Computed values

Ba3CrN3 in P6_3/m, B incorporated on the N sublattice (B_N), sublattice concentration 1/12 by DFT (r2SCAN) -> density of states within about 0.4 eV of the Fermi level 0.209 states/eV per atom, spin polarisation near the Fermi level -2.91 %, net spin moment of the cell 1.974 μB, largest spin moment on one atom 0.128 μB
BaPtBi3 in P1, K substituting for Ba, 1 in 6 by HSEsol -> density of states within about 0.4 eV of the Fermi level 0.400 states/eV per atom
NiAl in P213 by DFT (PBEsol) -> density of states within about 0.4 eV of the Fermi level 0.386 states/eV per atom
Ba2AgZn3Sb4 in P-4m2, Sn incorporated on the Sb sublattice (Sn_Sb) (site 1 of 3), doped with 12.5% tin by HSE12s (remark: doubtful) -> density of states within about 0.4 eV of the Fermi level 0.210 states/eV per atom